DFT results

We ran PBEsol+U on BaAu2O2 [I41/amd] and found that its electron effective mass is 0.31 m_e.

When Li2SnGeSeS3 [Cm] is calculated with DFT-r2SCAN (remark: doubtful), the electron effective mass is 0.45 m_e.

When MgPO3 [R-3] is calculated with DFT-r2SCAN, the electron effective mass is 0.87 m_e.

When KBeP [P-6m2] is calculated with vdW-DF2, the electron effective mass is 0.33 m_e.